Calculated properties

CaLa2FeO6 in C2/m / r2SCAN+U / n(O 2p) per atom summed over filled states: 4.9 / normalized first moment of the occupied O 2p projected density of states about the VBM: -2.23 eV